Computed values

Task: estimate the DFT-r2SCAN result for wurtzite beryllium telluride.
Answer: centroid of the Be-projected phonon DOS 438 cm⁻¹ and centroid of the Te-projected phonon DOS 120 cm⁻¹

Q: What does r2SCAN+U+rVV10 give for MnCr2O8 (space group No. 147)?
A: The centroid of the Mn-projected phonon DOS is 317 cm⁻¹, the centroid of the Cr-projected phonon DOS is 438 cm⁻¹ and the centroid of the O-projected phonon DOS is 452 cm⁻¹.

Task: estimate the DFT-r2SCAN result for Sr2BiInO6 (space group No. 14).
Answer: centroid of the Sr-projected phonon DOS 133 cm⁻¹, centroid of the Bi-projected phonon DOS 164 cm⁻¹, centroid of the In-projected phonon DOS 177 cm⁻¹ and centroid of the O-projected phonon DOS 369 cm⁻¹

Q: What does r2SCAN+rVV10 give for C3H3F3NNaO3S (space group No. 62)?
A: The centroid of the Na-projected phonon DOS is 181 cm⁻¹, the centroid of the C-projected phonon DOS is 817 cm⁻¹, the centroid of the O-projected phonon DOS is 499 cm⁻¹, the centroid of the N-projected phonon DOS is 523 cm⁻¹, the centroid of the H-projected phonon DOS is 1607 cm⁻¹ and the centroid of the S-projected phonon DOS is 671 cm⁻¹.